Computed values

| Crystal | Space group | Theory | Bulk modulus B0 [GPa] |
|---|---|---|---|
| CdHgZn₆TeSe₇ | No. 8 | Stillinger-Weber (force field) | 66 |